rev-vdW-DF2 gives Ti2MoCu (#225) a computed band gap of 0.00 eV.
GGA-PBEsol predicts that KMnSb (#129) (remark: not the ground state) has a computed band gap of 0.00 eV.
PBEsol+DMFT gives a slab model of the (10-10) surface of Cu5Al (about 8 Å thick ({11-20} on the underlying hexagonal axes), with Ru for the outermost Cu) a computed band gap of 0.00 eV.
HSEsol gives the (010) surface of In2MnNiO6 (P21/c) (8.0 Å film) a computed band gap of 2.49 eV.
r²SCAN+D4 gives the (010) surface of Cs2Cd2OSe2 (#12) (8.7 Å film) a computed band gap of 2.04 eV.
HSE06 predicts that the (010) surface of V3Se4 (#12) (8.3 Å film) (remark: not the ground state) has a computed band gap of 0.00 eV.
HSE06 gives a slab model of the (110) surface of Cs2NaTiBr6 (about 8 Å thick, with Cl for the outermost Br) a computed band gap of 2.88 eV.
r²SCAN predicts that the (001) surface of Ag4Cu (#63) (4.0 Å film) has a computed band gap of 0.00 eV.
HSE06 gives the (11-20) surface of PtPdAgB (#160) (4.6 Å film) a computed band gap of 0.00 eV.
HSE06 predicts that a slab model of the (100) surface of Pd5Au7 (about 13 Å thick ({10-12} on the underlying hexagonal axes), with Ni for the outermost Au) has a computed band gap of 0.00 eV.
HISS predicts that the (100) surface of AuAg2In (#119) (8.3 Å film) has a computed band gap of 0.00 eV.
LDA predicts that a (0001) film of Ni2Sn3 (about 12 Å thick, with Al for the outermost Sn) has a computed band gap of 0.00 eV.
r²SCAN gives a (110) film of CaYS2 (about 11 Å thick ({100} on the underlying cubic axes), with Sr for the outermost Ca) a computed band gap of 0.00 eV.
GLLB-SC gives RbTlAu2I4 (#23) a computed band gap of 4.08 eV.
HSE06 gives a slab model of the (001) surface of Ir2NiGe4 (about 11 Å thick (on the ordered crystal's own axes), with Pt for the outermost Ir) a computed band gap of 0.00 eV.
HSE06 predicts that the (010) surface of HfVO4 (#13) (10.2 Å film) has a computed band gap of 2.11 eV.